1. trigonal PtNiAl3 [P3m1, no. 156]: r²SCAN+rVV10 DOS within ~0.2 eV of EF 0.193 states/eV per atom